DFT results

CuAu-ordered GaAs0.5Sb0.5
functional: PBE+D4
cell volume per atom: 26 Å³ per atom

BaIrO4Sr (space group I4mm, no. 107)
functional: r2SCAN
remark: doubtful: it includes the strain energy of another functional's geometry
formation energy from the elements: -2.2 eV atom⁻¹

ordered NbS0.75Se1.25 (space group P3m1, no. 156), -1.5% biaxial strain in the (0001) plane
functional: PBE+D3(BJ)
calculated Eg: 0.0 eV

ordered W0.75Mo0.25Te2 (space group P-6m2, no. 187), -1.2% uniaxial strain along [11-20]
functional: PBEsol
directional harmonic mean hole mass ⟨1/mh*⟩⁻¹: 0.511 m_e